Calculated properties

Task: estimate the r2SCAN+SOC result for LiRaAgAs₂ (space group I4̄m2).
Answer: ΔEf -0.8 eV atom⁻¹